First-principles data

## Cs5H4F in R-3m
HSE results
remark: doubtful
effective mass of electrons: 0.57 mₑ

## V4AuSnC2 in P-6m2
MS-B86bl results
volume per atom: 12.8 Å³/atom

## HfZrTa2Si2 in I4mm
r²SCAN+SOC results
density of states within about 0.2 eV of the Fermi energy: 0.421 states/eV per atom

## TiW2 in P-3m1
MACE-MPA-0 (machine-learned potential) results
volume per atom: 16.1 Å³/atom

## Rb6H4IBr in C2/m
PET-OMat-S (machine-learned potential) results
bulk elastic modulus: 10 GPa

## La4Zn2O in I4/mmm
HSE12s results
volume per atom: 27.4 Å³/atom

## NbZnPt2 in P4/mmm
RPA@r²SCAN results
E_f: -0.40 eV/atom

## zinc metagermanate in R-3, on the lattice of ZnSnO3
GGA-PBEsol results
remark: without LO-TO splitting
highest-frequency Γ mode without LO–TO splitting: 586 cm⁻¹